Simulation summary

## Si dangling bond (backed by three O) with added S near the interface of SiO2 on Si0.75Ge0.25(110) strained to Si, 4.3 Å from interface 2 on the amorphous SiO2 side
HSE results
remark: one site in one model; this method missed its lab check
isotropic HFCC (33S) of the atom with the largest spin population, charge state 0: 13.7 MHz